Simulation summary

θ-alumina, vacancy–vacancy complex (VO–VO), charge +1, spin 1/2, on the O site with 3 Al at a mean 1.83 Å and the O site with 3 Al at a mean 1.79 Å, about C1 symmetry, nucleus: Al with 5 O at 1.84 to 1.96 Å, 3.48 Å from the atom with the most spin by r2SCAN on HSE06 geometries (remark: this charge is never the stable one; the isotropic part lacks core polarization) => isotropic ²⁷Al HFCC 71.1 MHz, ²⁷Al anisotropic hyperfine constant b (A∥ = a + 2b) 7.29 MHz
Sc solute at the Σ9 (114)[1-10] STGB in bcc Mo, substitutional solute on the Mo site, 2.37 atoms nm⁻² by LAK + Landauer transport (remark: the same calculation in r2SCAN missed its lab check on pure metals' clean boundaries; may not be converged) => increase in resistance-area product over the clean boundary -0.005 fΩ m², AR 0.954 fΩ m², average reflection probability R 53.0 %, ballistic Landauer conductance per unit area 0.5560 ×10¹⁵ S/m²
silicon, In–Cr complex (In_Si–Cr_i), charge 0, spin 5/2, about C3v symmetry, nucleus: Si with 3 Si at 2.33 to 2.37 Å, 1 In at 2.60 Å and 1 Cr at 2.81 Å, 2.81 Å from the atom with the most spin, mean of 3 alike by r2SCAN on HSE06 geometries => N↑ − N↓ in the atom's Voronoi cell 0.057 electrons
Pt_2 on W(110)-(2×1)-O (0.5 ML, threefold hollow sites), lowest-lying isomer found, unreacted with the support by GGA-PBEsol (remark: the same calculation in r2SCAN+rVV10 missed its lab check; rests on an intact structure that is metastable against reacting with the surface; the program warned about an electronic state) => per-atom atomization energy of the supported cluster, to free atoms and the bare surface 6.10 eV
W substituting for Al at the coincidence interface of Al3Sc(111) with Ti(0001), one solute atom per 0.87 nm², matched at 1:4 surface cells, rotated by 0°, Ti strained by -1.6% and -1.6% by r²SCAN (remark: not checked against measurements; an idealized interface, with no sites tried inside the Ti; the conductor would break within itself first) => free-surface segregation energy from a substitutional site in bulk Al3Sc, solute on the Ti fracture surface (negative if bound) 2.54 eV
a single Ni adatom on Ag(111) under 1.5% of biaxial compression by GGA-PBEsol (remark: the same calculation in r2SCAN+rVV10 missed its lab check on metal adatoms) => adsorption energy referenced to the isolated gas-phase atom (negative if bound) -3.063 eV
MFM capacitor at 0 V (ferroelectric: Pca21 Hf0.5Zr0.5O2 (111), both electrodes: Rh (111)), 6 cation planes thick, ordered alloy, fcc Rh strained to fit the film, abrupt single-domain model, polarization counted from cubic fluorite, with 1/2 O added and 1/2 H added for each outermost cation at its top interface, polarized away from the top interface by RPBE on r2SCAN+rVV10 geometries (remark: not checked against measurements; includes any change in the interface's reconstruction) => uncorrected OH incorporation energy at the interface, relative to the stoichiometric interface and to O2 and H2 at 0 K -1.95 eV per OH added
the gas-phase oxidative addition Pt(CH3)2(CO) + CH3OH → PtH(CH3O)(CH3)2(CO) by ωB97X-D3(BJ) => first reactant's Hirshfeld charge on platinum 0.26 e, length of the oxygen–hydrogen bond that reacts in the second reactant 0.96 Å, Mayer bond order of the second reactant's reacting oxygen–hydrogen bond 0.98, oxygen partial charge in reactant 2 (Hirshfeld scheme) -0.26 e